{"compound": "alpha-BeCl2", "space_group": "Ibam", "system": "+1.5% uniaxial strain along [001]", "method": "DFT-LDA", "calculated band-gap energy [eV]": 6.12}
{"compound": "V2H", "space_group": "I41/amd", "system": "-3% biaxial strain in the (001) plane, other dimensions held", "method": "MACE-MPA-0 (machine-learned potential)", "E_strain [meV atom⁻¹]": 21.84, "mean in-plane stress σ∥ (positive = tensile) [GPa]": -12.57}